First-principles data

crystal; symmetry; case; functional; remark; result; experiment
cubic InRh2Y(331) surface; Fm-3m; -; DFT (r2SCAN); -; workfunction 3.52 eV; -
Sn2Ge; P43212; temperature: 300; Boltzmann equation in PET-MAD, on a structure that the potential relaxed and DFT didn't; -; "MLIP-BTE ⟨κ_lat⟩ at room temperature 5.28 W/(m·K); κ_L along the highest-κ_L direction (BTE, MLIP, 300 K) 5.92 W/(m·K); lowest directional lattice thermal conductivity at room temperature from the Boltzmann transport equation with a machine-learning interatomic potential 4.00 W/(m·K); lattice thermal conductivity anisotropy ratio κ_max/κ_min at room temperature (BTE, machine-learned potential) 1.48; κ_L,avg (300 K, isotopically pure, BTE, MLIP) 5.36 W/(m·K); mean relative phonon linewidth at room temperature (BTE, machine-learning potential) 1.36 %"; -
monoclinic O4Sc3; P2/c; -; DFT (r2SCAN); -; "ρ_calc 3.88 g/cm^3; atomisation energy per atom 6.88 eV atom⁻¹; density of states at the Fermi level 0.318 per eV per atom"; -
monoclinic NOY3; C2/m; spin-orbit: if heavy; anisotropic Eliashberg theory in r2SCAN; -; anisotropic Eliashberg T_c (r2SCAN, with any spin-orbit correction) 0.4 K; -
La3Sc2Al3O12; Ia-3d; -; DFT (r2SCAN); -; average volume per atom 12.9 Å^3/atom; -
monoclinic GeO2; C2/c; -; DFT (r2SCAN); -; calculated band gap 3.94 eV; GeO2 (rutile, P42/mnm): band gap 4.68 eV
monoclinic N5Zr6; C2/m; -; linear response in r2SCAN; -; electron-phonon coupling constant λ 0.62; -
triclinic Ac3Be4O10Sm(-111) surface; P1; -; DFT (r2SCAN); -; γ_surf 1.18 J m-2; -
trigonal Al2AsGeK(01-11) surface; P-3m1; -; r2SCAN+rVV10; -; γ_surf 0.61 J m-2; -
Li3AgTa2Nb2O12; Pn-3; (100) surface; DFT (r2SCAN); -; ionisation energy 6.05 eV; -
rhombohedral As10O12S12(20-25) surface; R-3m; -; r2SCAN+rVV10; perhaps lowered by a distortion; γ_surf 0.10 J m-2; -
Li2Si2O5; Aem2; (100) surface; DFT (r2SCAN); -; γ_surf 0.42 J m-2; -
kesterite Ag2SnTe4Zn; -; temperature: 900, bands: hse06, carriers: holes, doping: 19; r2SCAN's bands fitted to HSE06's (with spin-orbit coupling); -; input bandgap (HSE06+SOC) 0.69 eV; -
rhombohedral In3La4; R-3; -; DFT (r2SCAN); -; "ρ_calc 6.79 g/cm^3; signed distance to the hull of all other phases (positive above) 38 meV/atom; atomisation energy per atom 3.83 eV atom⁻¹; density of states at the Fermi level 0.82 per eV per atom"; -
rhombohedral BCu3O3; R-3c; temperature: 600, bands: hse06, carriers: holes, doping: 19; AMSET without the carriers' screening of phonons (r2SCAN's bands fitted to HSE06's, with spin-orbit coupling); -; "S (AMSET, p = 10¹⁹ cm⁻³, T = 600 K) 381 uV/K; (S²σ)_max for hole doping (AMSET, T = 600 K) 3.0 μW/(cm K²); p-type PF_max (AMSET, best axis, 600 K) 3.1 μW/(cm K²); p-type power factor anisotropy at 600 K (AMSET, best-axis peak over worst-axis value at the same doping) 1.0; peak p-type ZT at 600 K with an assumed lattice thermal conductivity 0.16"; -
Sr3PbSeS3; P4/mmm; -; G₀W₀@r2SCAN; -; "G0W0 Fermi surface complexity factor for holes 9.5; single-shot GW effective mass of holes in the lightest direction 0.11 m₀; assured Fermi surface complexity factor for holes from G0W0 9.5; assured m*_DOS,h (G₀W₀) 0.76 m₀"; -